Calculated properties

Task: estimate the DFT (PBEsol) result for a neutral vacancy on the Mg sublattice (VMg) in MgCdF4 (space group P4/mmm, tetragonal) (24-atom cell, chemical potentials of the pure elements).
Answer: formation enthalpy 11.21 eV

Q: What does DFT-LDA give for a neutral native As interstitial (As_i) in Ga2AlAs3 (space group P3m1, trigonal) (24-atom cell, chemical potentials of the pure elements) (remark: doubtful: it includes the strain energy of another functional's geometry)?
A: The formation enthalpy is 3.16 eV.